With transition-state theory on ωB97M(2)//PBE0-D3(BJ) with Lindemann falloff, we obtain for the gas-phase reaction SiH3N(C(CH3)(NCH3))(CH3) → HMe-amd + SiH2 (HMe-amd: N,N'-dimethylacetamidine) (remark: the same calculation in ωB97M-V missed its lab check on main-group rates; the saddle lies below the separated products) a decadic logarithm of the maximum rate coefficient in s⁻¹ at 300 °C in 100 Pa of N2 of -6.8. Calculations on a C atom (in a molecule with no bond to the surface; bonded to 3 H and N; one of 8 alike) of intact adsorbed Sn(NMe2)4 on a-SiO2 (4.1 OH/nm²) (surface coverage 0.69 nm⁻²) with PBEsol ΔSCF on r2SCAN+rVV10 geometries (remark: its lab check passed, but had no case like this; one small patch, and a learned potential made the glass; the surface is metastable, as it has a lower form; at best metastable, as a reacted form is lower) yield a C 1s BE (vs. E_vac of the adsorbate-free surface, one-point calibration to experiment) of 291.49 eV. Calculations on the reaction COOH* → CO* + OH* on Al-terminated RuAl(100) with harmonic transition-state theory on rev-vdW-DF2 (remark: this method missed its lab check on barriers) yield a log10 of the forward rate coefficient in s⁻¹ at 200 °C of 7.1, a log10 of the forward rate coefficient in s⁻¹ at 300 °C of 8.1, a log10 of the forward rate coefficient in s⁻¹ at 400 °C of 8.8 and a log10 of the reverse reaction rate per site in s⁻¹ at unit coverages and 300 °C of 3.7. With transition-state theory on optB88-vdW//r2SCAN+rVV10, we obtain for the reaction Mo(CO)6 → Mo(CO)5* + CO* at a full inhibitor layer of trimethylamine (bound by NMe3 → C3H8N* + ½ H2; 3.4 per nm²), less one molecule per cell, on clean W(110) surface (at a gas pressure of 10 Pa, in a 1.48 nm² simulation cell) (remark: not checked against measurements; an upper limit; the inhibitors move aside, over an unknown barrier; with estimated vibrations) a log10 of the reaction probability at 250 °C of 0.0. Calculations on a free-standing (100) film of 3 cation layers cut from body-centred tetragonal (P42/mnm) ZnO (indices defined for lattice constants 5.5, 5.5, 3.3 Å, nothing adsorbed) with PBEsol on r2SCAN+rVV10 geometries (remark: not checked against measurements) yield a surface energy (mean of both faces) of 0.67 J m⁻², an energy difference ΔE relative to the bulk P63mc wurtzite polymorph of 309.4 meV per cation, an energy of the crystal that it was cut from relative to the bulk wurtzite (P63mc) phase of 61.9 meV per cation and a magnitude of the vacuum-level step across the film of 0.00 eV. Calculations on one He atom on free-standing graphene with a six-atom hole (one ring) whose 6 rim atoms each carry one H with transition-state theory on HSE06-D3(BJ) on r2SCAN+rVV10 geometries (remark: not checked against measurements; rough, by a factor of ten or more; no tunnelling) yield a log10 of the permeation rate per pore in s⁻¹ from the gas at 1 bar and 25 °C of -0.6 and a log10 of the permeation rate per pore in s⁻¹ from the gas at 1 bar and 400 °C of 3.6. With r2SCAN, we obtain for an In atom (bonded to 5 O; 3.78 Å from the defect) at an O vacancy holding one H (charge +1; as H on metal; the missing O was bonded to 4 In and 1 Zn; nearest metals Zn at 1.9 Å, In at 2.4 Å, In at 2.6 Å, In at 2.8 Å and In at 2.8 Å) in amorphous indium-zinc oxide (5:1 In:Zn) (remark: such values missed their lab check, which had only other elements; a learned potential made the glass; the sign means little, as η is near 1) a ¹¹⁵In NMR quadrupolar coupling parameter C_Q of -297 MHz and a quadrupolar asymmetry of 0.90. Calculations on the reaction Mo(PhEt)* + O* → Mo* + cyclo[C(CH2CH3)CHCH(O)CHCHCH]* on Mo(111) (PhEt: ethylbenzene) with harmonic transition-state theory on rev-vdW-DF2 (remark: this method missed its lab check on barriers; the saddle is only one stage's, and another may be higher; DFT didn't follow the whole path; an earlier saddle may be higher) yield a log10(kf/s⁻¹) at 200 °C, per site at unit coverages of -12.2, a log10(kf/s⁻¹) at 300 °C, per site at unit coverages of -7.8, a log10(kf/s⁻¹) at 400 °C, per site at unit coverages of -4.8 and a log10 of the reverse reaction rate per site in s⁻¹ at unit coverages and 300 °C of 7.2. With r2SCAN+rVV10, we obtain for a gain peak (mostly the Si-H stretch of SiH bonded to three Si) in the infrared difference spectrum (after less before, reacting groups only, field normal to the surface, 20 cm-1 line width) of the step Si-H* + HfI4 → Si-HfI3* + HI on Si(100)-(2×1), with one H on each dimer atom (1.2 nm² cell) (remark: the product may have lower forms) a harmonic wavenumber of 2182 cm⁻¹. Calculations on polar orthorhombic (space group No. 29) Hf0.5Zr0.5O2 co-substituted with Gd (12.5% of cation sites) and Ti (6.25% of cation sites) plus compensating O-site vacancies (3.12% of O sites) (relaxed lattice parameters and positions (zero stress), one Hf13Zr13Gd4Ti2O62 SQS, no configurational averaging) with PBEsol (remark: not checked against measurements; the polar phase is strongly distorted) yield a lattice parameter a of 5.214 Å, a b-axis length of 5.091 Å and a cell parameter c of 5.097 Å. Calculations on the reaction Rh(acac)(cod)* → Rh(cod)* + acac* on Rh(111) precovered with 1.3 acac per nm² (1.57 nm² cell, acac: acetylacetonate, cod: 1,5-cyclooctadiene) with harmonic transition-state theory on optB88-vdW//rev-vdW-DF2 (remark: the same calculation in rev-vdW-DF2 missed its lab check on clean surfaces' barriers; may be too fast, as any rise to the separated fragments isn't counted) yield a log10 of the forward rate coefficient in s⁻¹ at 200 °C of 9.4, a log10 of the forward rate coefficient in s⁻¹ at 300 °C of 10.2, a log10 of the forward rate coefficient in s⁻¹ at 400 °C of 10.7 and a log₁₀ of the reaction probability per gas-surface collision at 300 °C, without blocking by the layer of 0.0. Calculations on normal Hf-O bond near the interface of a-HfO2 on a-InGaZn4O7 (0.9 Å into the amorphous HfO2 from interface 1, total charge 0, reaction: Hf-O + H2 → Hf-H + H-O) with HISS (remark: one path at one site in one model; the reactants have a lower arrangement; not checked against measurements) yield an EIS − E(site⁰) − E(H2, gas) of 1.09 eV. With r2SCAN-D4//ωB97X-D3(BJ), we obtain for the gas-phase dissociative electron attachment e⁻ + Ir(Me-amd)(CO) → Ir(Me-amd)⁻ (rearranged) + CO (Me-amd: N,N'-dimethylacetamidinato) (remark: not checked against measurements; includes a large, rough spin-orbit shift) a 0 K thermochemical limit for the reaction of 2.70 eV. Calculations on the band of the bend of OH bonded to two Hf (the higher in wavenumber of 2 such; one mode per cell) at the reacting site before the step OH* + CF3COOH → O2CCF3* + H2O on hydroxylated monoclinic HfO2(-111), with 2.3 terminal OH and 2.3 bridging OH per nm² (1.3 nm² cell) with rev-vdW-DF2 (remark: such values missed their lab check in r2SCAN+rVV10) yield a harmonic wavenumber of 1080 cm⁻¹. Calculations on gaseous Sn(NMe2)3 (name: tris(dimethylamido)tin) with binary-encounter-Bethe (BEB) theory on Hartree-Fock orbitals with an ωB97M-V threshold (remark: not checked against measurements) yield an electron-impact total ionization cross section (TICS) at 50 eV of 25.6 Å², an electron-impact total ionization cross section (TICS) at 70 eV of 27.1 Å², an electron-impact total ionization cross section (TICS) at 100 eV of 26.3 Å², an electron-impact total ionization cross section (TICS) at 200 eV of 20.8 Å², an electron-impact total ionization cross section (TICS) at 500 eV of 12.1 Å² and an electron-impact total ionization cross section (TICS) at 1000 eV of 7.34 Å². Calculations on a shorted capacitor of wurtzite Al0.67Sc0.33N (0001) between SrO-ended SrMoO3(001) electrodes (8 cation planes thick, ordered alloy with zigzag chains of the rarer cation, cubic perovskite SrMoO3 strained to fit the film, abrupt single-domain model) with LDA on r2SCAN+rVV10 geometries (remark: the same calculation in r2SCAN+rVV10 missed its lab check; an electrode reconstructed; sensitive to spin; carriers spilled into the film in r2SCAN+rVV10, so barriers and fields reflect a pinned band edge, not the interface; includes any change in the interface's bonding) yield a change in the interfacial barrier EC − EF on ferroelectric switching (P away from minus toward the electrode) of 2.36 eV. Calculations on a vacancy of Si next to a vacancy of Si in 4H-SiC (space group P63mc) (on the hexagonal site of Si and the quasi-cubic site of Si, net spin 6 μB at charge -2 and 5 μB at charge -3, in a metastable form at charge -2 and -3) with DD-r2SCAN (remark: the same atoms are lower as another defect; the pair isn't bound at some charges) yield a (3-/2-) charge transition level above the VBM of 2.84 eV and a (3-/2-) charge transition level below the CBM of 0.67 eV. Calculations on the gas-phase dissociative electron attachment e⁻ + AsMe2(NCO) → AsMe2 + NCO⁻ with PBE0-D3(BJ)//ωB97X-D3(BJ) (remark: not checked against measurements) yield a 0 K thermochemical limit for the reaction of 0.07 eV. With r2SCAN + Landauer transport, we obtain for the fcc Cu(111)/O/fcc Cu(111) junction with 45.2 O atoms per nm² (lower layer first, close-packed directions parallel, aligned electrodes) (remark: this method missed its lab check on sharp joins of pure metals; an idealized interface; a lower structure may exist) a RA product of 25.1 fΩ m², an average reflection probability R of 96.6 % and a Landauer G/A of 0.03847 ×10¹⁵ S/m². Calculations on an In atom (bonded to 5 O; 3.00 Å from the defect) at interstitial H (charge -1; as H on metal; nearest metals Ga at 1.5 Å, In at 3.0 Å, Ga at 3.2 Å, Ga at 3.4 Å and Ga at 3.5 Å) in InGaZnO4 (amorphous, low density, 4.75 g/cm³) with LAK on r2SCAN geometries (remark: such values missed their lab check, which had only other elements; a learned potential made the glass; usually not the lowest form at this charge) yield a ¹¹⁵In NMR quadrupolar coupling parameter C_Q of 225 MHz. Calculations on a bilayer of α-In2Se3 (fourfold side up) on α-In2Se3 (fourfold side down) in AbBcA AcBbA stacking (εxx = εyy = +2%, atomic planes listed from the bottom, A/B/C for anions and a/b/c for cations) with optB86b-vdW (remark: not checked against measurements; sensitive to the choice of valence shells) yield an E_tot − E_tot(AbBcA BaCcB stacking) of 126.78 meV per unit cell and a vertical distance between the nearest atomic planes of adjacent layers of 3.808 Å. Calculations on Ag_{Ta} in theta-TaN with PBEsol (remark: not checked against measurements) yield a ΔE^f (hydrostatic, ΔV/V0 = -1.5%) of 72 meV, a ΔE^f (hydrostatic, ΔV/V0 = +1.5%) of -78 meV, a ΔEf at -2% biaxial strain in the (001) plane of 315 meV, a ΔEf at +2% biaxial strain in the (001) plane of -367 meV, a ΔEf at -1% strain under uniaxial stress along [100] of 66 meV and a ΔEf at +1% strain under uniaxial stress along [100] of -54 meV. Calculations on the gas-phase reaction MgHCl → MgCl + H with CCSD(T)//PBE0-D3(BJ) (remark: not checked against measurements) yield a BDE at 298 K of 291.6 kJ/mol. With r2SCAN, we obtain for O interstitial in amorphous Ga-Zn-O (Ga:Zn = 1:5) (at a site where it rests at charge 0 as a peroxide ion, with O bonded to Zn at 1.97 Å, Zn at 2.26 Å, Zn at 2.31 Å, Zn at 2.35 Å, and O bonded to Zn at 2.01 Å, Zn at 2.16 Å) (remark: a learned potential made the glass; not checked against measurements, and a related check on crystals missed; the RPA puts such levels lower in energy; one site in one model) a (2-/0) charge transition level below the CBM of 0.80 eV.